Calculated properties

At the r²SCAN+rVV10//rev-vdW-DF2 level, the reaction RuCl2(CO)3(g) + 2/3 SiH3CH3(g) → Ru(s) + 2/3 SiCl3CH3(g) + 3 CO(g) + H2(g) (remark: this method missed its lab check, putting depositions too far uphill) shows an electronic reaction energy of 0.60 eV, a reaction free energy with each gas at 1 bar (200 °C) of -1.42 eV, a reaction free energy with each gas at 1 bar (300 °C) of -1.80 eV and a reaction free energy with each gas at 1 bar (400 °C) of -2.18 eV.
According to rev-vdW-DF2, the reaction Ir(CH2CHCHCH2)Cp(g) + 30/13 H2O(g) → Ir(s) + 10/13 CpH(g) + CH2CHCHCH2(g) + 15/13 CO2(g) + 5/2 H2(g) (remark: this method missed its lab check, putting depositions too far uphill) has an electronic reaction energy of 0.27 eV, a reaction free energy with each gas at 1 bar (200 °C) of -1.57 eV, a reaction free energy with each gas at 1 bar (300 °C) of -1.86 eV and a reaction free energy with each gas at 1 bar (400 °C) of -2.14 eV.
At the optB88-vdW//rev-vdW-DF2 level, the reaction Ni(iPr-amd)2(g) + 2 SiH3CH3(g) → NiSi2(s) + 2 CH3CH(CH3)NC(CH3)NC(CH3)CH3(g) + 3 H2(g) + 2 CH4(g) (iPr-amd: N,N'-diisopropylacetamidinate) (remark: this method missed its lab check, putting depositions too far uphill) shows an electronic reaction energy of -0.72 eV, a reaction free energy with each gas at 1 bar (200 °C) of -3.59 eV, a reaction free energy with each gas at 1 bar (300 °C) of -4.12 eV and a reaction free energy with each gas at 1 bar (400 °C) of -4.65 eV.
At the r²SCAN+rVV10//rev-vdW-DF2 level, the reaction Rh(EtCp)(cod)(g) + 67/2 N2O(g) → Rh(s) + 15 CO2(g) + 7 H2(g) + 67/2 N2(g) + 7/2 H2O(g) (cod: 1,5-cyclooctadiene) (remark: this method missed its lab check, putting depositions too far uphill) shows an electronic reaction energy of -79.05 eV, a reaction free energy with each gas at 1 bar (200 °C) of -98.79 eV, a reaction free energy with each gas at 1 bar (300 °C) of -102.32 eV and a reaction free energy with each gas at 1 bar (400 °C) of -105.93 eV.
At the r²SCAN+rVV10//rev-vdW-DF2 level, NbSi2(s) formation via NbI5(g) + 13/2 SiH2I2(g) → NbSi2(s) + 9/2 SiI4(g) + 13/2 H2(g) (remark: this method missed its lab check, putting depositions too far uphill) shows an electronic reaction energy of -1.79 eV, a reaction free energy with each gas at 1 bar (200 °C) of -3.09 eV, a reaction free energy with each gas at 1 bar (300 °C) of -3.32 eV and a reaction free energy with each gas at 1 bar (400 °C) of -3.56 eV.
According to r²SCAN+rVV10//rev-vdW-DF2, the reaction of Mo(PF3)6 gas with 18 HCHO gas to form solid molybdenum, 18 CO(g), 6 PH3(g) and 18 HF(g) (remark: this method missed its lab check, putting depositions too far uphill) has an electronic reaction energy of 21.03 eV, a reaction free energy with each gas at 1 bar (200 °C) of 2.87 eV, a reaction free energy with each gas at 1 bar (300 °C) of -0.51 eV and a reaction free energy with each gas at 1 bar (400 °C) of -3.88 eV.
At the r²SCAN+rVV10//rev-vdW-DF2 level, the reaction Mo((CH3)3CN)2(N(CH3)2)2(g) + 4 SiH3Cl(g) → MoSi2(s) + 2 CH3C(CH2)CH3(g) + 2 CH3NCH2(g) + 2 SiCl2(g) + 8 H2(g) + N2(g) (remark: this method missed its lab check, putting depositions too far uphill) shows an electronic reaction energy of 5.86 eV, a reaction free energy with each gas at 1 bar (200 °C) of -1.53 eV, a reaction free energy with each gas at 1 bar (300 °C) of -2.85 eV and a reaction free energy with each gas at 1 bar (400 °C) of -4.18 eV.
At the optB88-vdW//rev-vdW-DF2 level, the reaction WBr5(g) + 3/2 Si3H8(g) → WSi2(s) + 5/2 SiBr2(g) + 6 H2(g) (remark: this method missed its lab check, putting depositions too far uphill) shows an electronic reaction energy of -0.60 eV, a reaction free energy with each gas at 1 bar (200 °C) of -4.17 eV, a reaction free energy with each gas at 1 bar (300 °C) of -4.84 eV and a reaction free energy with each gas at 1 bar (400 °C) of -5.51 eV.
According to rev-vdW-DF2, the reaction Ta(N(CH3)2)5(g) + 2 SiH3CH3(g) → TaSi2(s) + 5 HCN(g) + 9/2 H2(g) + 7 CH4(g) (remark: this method missed its lab check, putting depositions too far uphill) has an electronic reaction energy of 5.26 eV, a reaction free energy with each gas at 1 bar (200 °C) of -4.93 eV, a reaction free energy with each gas at 1 bar (300 °C) of -6.78 eV and a reaction free energy with each gas at 1 bar (400 °C) of -8.64 eV.
According to rev-vdW-DF2, the reaction Ru(Me-amd)2(CO)2(g) + 1/3 Si3H8(g) → RuSi(s) + 2 CH3NCCH2(g) + 2 HCN(g) + 2 CO(g) + 13/3 H2(g) (Me-amd: N,N'-dimethylacetamidinate) (remark: this method missed its lab check, putting depositions too far uphill) has an electronic reaction energy of 7.55 eV, a reaction free energy with each gas at 1 bar (200 °C) of 0.42 eV, a reaction free energy with each gas at 1 bar (300 °C) of -0.83 eV and a reaction free energy with each gas at 1 bar (400 °C) of -2.08 eV.
At the RPBE//rev-vdW-DF2 level, the reaction Co(iPr-dad)2(g) + 2 SiH2Cl2(g) → CoSi2(s) + 2 CH3CN(g) + 5 C2H2(g) + 2 HCN(g) + 7 H2(g) + 4 HCl(g) (iPr-dad: 1,4-diisopropyl-1,4-diazabutadiene) (remark: this method missed its lab check, putting depositions too far uphill) shows an electronic reaction energy of 18.03 eV, a reaction free energy with each gas at 1 bar (200 °C) of 3.85 eV, a reaction free energy with each gas at 1 bar (300 °C) of 1.39 eV and a reaction free energy with each gas at 1 bar (400 °C) of -1.09 eV.
At the rev-vdW-DF2 level, the reaction Ti(N(CH3)2)4(g) + 2 SiH2I2(g) → TiSi2(s) + 4 CH3NCH2(g) + 2 H2(g) + 4 HI(g) (remark: this method missed its lab check, putting depositions too far uphill) shows an electronic reaction energy of 7.21 eV, a reaction free energy with each gas at 1 bar (200 °C) of 1.93 eV, a reaction free energy with each gas at 1 bar (300 °C) of 1.00 eV and a reaction free energy with each gas at 1 bar (400 °C) of 0.07 eV.
At the optB88-vdW//rev-vdW-DF2 level, the reaction ScCp2Cl(g) + 12 Al(CH3)2Cl(g) → Al3Sc(s) + 2 AlCp(g) + 6 Al(CH3)Cl2(g) + AlCl(g) + 18 CH3(g) (remark: this method missed its lab check, putting depositions too far uphill) shows an electronic reaction energy of 37.55 eV, a reaction free energy with each gas at 1 bar (200 °C) of 27.25 eV, a reaction free energy with each gas at 1 bar (300 °C) of 25.46 eV and a reaction free energy with each gas at 1 bar (400 °C) of 23.68 eV.
According to r²SCAN+rVV10//rev-vdW-DF2, the reaction 13 Al(CH3CH(CH2)CH3)3(g) + 3 TiBr4(g) → Ti3Al(s) + 12 Al(CH3CH(CH2)CH3)2Br(g) + 15/2 CH3CH(CH3)CH3(g) + 15/2 CH3C(CH2)CH3(g) (remark: this method missed its lab check, putting depositions too far uphill) has an electronic reaction energy of -0.55 eV, a reaction free energy with each gas at 1 bar (200 °C) of -9.53 eV, a reaction free energy with each gas at 1 bar (300 °C) of -11.32 eV and a reaction free energy with each gas at 1 bar (400 °C) of -13.08 eV.
According to r²SCAN+rVV10//rev-vdW-DF2, the reaction 2 Rh(acac)(CO)2(g) + 5 Al(CH3)3(g) → Rh2Al5(s) + 2 CH3CCC(CH3)O(g) + 13/2 C2H2(g) + 6 CO(g) + 17 H2(g) (acac: acetylacetonate) (remark: this method missed its lab check, putting depositions too far uphill) has an electronic reaction energy of 28.61 eV, a reaction free energy with each gas at 1 bar (200 °C) of 10.54 eV, a reaction free energy with each gas at 1 bar (300 °C) of 7.53 eV and a reaction free energy with each gas at 1 bar (400 °C) of 4.49 eV.